DFT results

cubic perovskite NiTlF₃, (110) biaxial strain, ε = -1%; r²SCAN+rVV10 (remark: doubtful: the result may have an error that comes from the set-up or the analysis); largest single-site spin moment (m_max) 1.736 μB
ordered Hf₀.₂₅Zr₀.₂₅Ti₀.₅Se₂, two-dimensional structure, uniaxial ΔL/L_0 = -0.5% along the in-plane direction orthogonal to a shortest lattice vector; MS2; ionization energy 5.48 eV
FeKO₃ in Pm3̄m; HSE06; frequency of the lowest Γ-point optical mode (negative values denote imaginary frequencies) 92.30 cm^-1
ZnAg₄Sr in P6̄m2; HISS; calculated bandgap 0.00 eV
CO2 in Pnma; rVV10; CBM effective mass 0.75 m0
Rb₂O in Fm3̄m, lattice parameters set to K₂O values; PBEsol; Poisson's ratio (Hill) 0.361; polycrystalline longitudinal sound velocity 4.055 km s⁻¹; polycrystalline shear wave velocity 1.892 km s⁻¹; θ_D from elastic constants 229.2 K
VTa₂O₆ in P4₂/mnm, (100) biaxial strain, ε = -1%; HSE06 (remark: not the ground state); calculated bandgap 1.38 eV
Sc₄CSeS₂ in Cmmm; HSE06; density of electronic states g(E) within roughly 0.4 eV on either side of the Fermi level 0.254 states/eV per atom
ordered IrRh₂Al₁.₅Ga₁.₅ in Pmmm, +1.6% strain applied along the [100] axis; r2SCAN; volume 13.5 Å³ per atom
TaRh2 in Cmcm; r2SCAN; E_f -0.57 eV per atom
HfNi3Si4 in Pm; HSE06; calculated bandgap 0.00 eV
Al₂GaB₂As₅ in R3m; SCAN; CBM effective mass 0.13 m0
C₆H₂B₂Cl₂O₄ in P1̄, P = 2 GPa; GW (G0W0@r²SCAN); calculated bandgap 5.50 eV
InAgNiMg in P4̄2m; PBEsol+DMFT; calculated bandgap 0.00 eV
IrNb₅ in C2/m; PET-MAD-S 1.6 (machine-learned potential); volume 17.4 Å³ per atom
AlNiNbTa in F4̄3m; PET-OMat-S (machine-learned potential); volume 15.7 Å³ per atom
RuIr3O8 in Immm, -2% biaxial strain in the (100) plane; vdW-DF; calculated bandgap 0.00 eV
ordered Ba₀.₅Sr₀.₅LiP in P3̄m1; LDA (remark: without LO-TO splitting); highest phonon wavenumber at q = 0 (without LO–TO splitting) 411 cm^-1
ZnN₆ in C2, P = 6 GPa; PBEsol; median optical transition energy 5.654 eV
L12 AlFe₃; EAM (force field); G_H 33.36 GPa; Young's modulus (Voigt–Reuss–Hill average) 89.82 GPa; elastic stiffness c11 120.1 GPa; elastic stiffness c12 85.87 GPa; elastic stiffness c44 52.07 GPa; Poisson's ratio (Hill) 0.346; vs experimental value: AlFe3 (DO3, Fm-3m): Young's modulus 140 GPa (listed for Cr-containing AlFe3 (about 5% Cr, minor Mo, Nb, Zr, B))
Sr3PbH2 in Cmcm, on the lattice of Ca3PbH2; LDA (remark: doubtful: the gap is so narrow that the bands may be crossed or inverted); calculated bandgap 0.03 eV
Nb4W5Co in P4/mmm; PET-OMat-S (machine-learned potential); E_f 0.08 eV per atom
MnCsBr₃ in P6₃/mmc, (0001) biaxial strain, ε = +1%; HISS (remark: not the ground state); CBM effective mass 1.00 m0
khatyrkite (CuAl₂), (100) biaxial strain, ε = +2.4%; PBEsol+D3(BJ); density of electronic states g(E) within roughly 0.2 eV on either side of the Fermi level 0.345 states/eV per atom